First-principles data

Compound & Case & Theory & Remark & Result \\
\hline
Si0.5Ge0.5(100), with OH on each dimer's Si and H on its Ge, on alternate sides of the row & band of the O-H stretch of OH bonded to Si (4 modes per cell), 1.2 nm² cell & PBEsol & not checked against measurements; one random arrangement of the alloy & infrared band strength per cell for out-of-plane polarisation 62 km/mol \\
Si(100)-p(2×2) (clean, buckled dimers) & band of the symmetric C-H stretch of CH3 bonded to Si (3 modes per cell) at the reacting site after the step SiMe3(NMe2) → SiMe3* + NMe2*, 1.2 nm² cell & PBEsol & not checked against measurements; the product may have lower forms; rough, from few k-points & in-plane infrared intensity I$_{x}$ + I$_{y}$ per cell 28 km/mol \\